Computed values

[r²SCAN+rVV10] Hg2CdTe2Se [Imm2, no. 44], (132) surface: surface energy = 0.31 J m⁻²
[DFT-r2SCAN] Mg2RhIn5 [Cmcm, no. 63], (021) surface: workfunction = 3.88 eV
[DFT-r2SCAN] Ta5Mo3 [P4/mmm, no. 123]: energy cost of the most favourable interchange of two atoms of different species = 0.35 eV
[DFT-r2SCAN] La2AgN [Cmcm, no. 63]: average volume per atom = 22.8 Å3/atom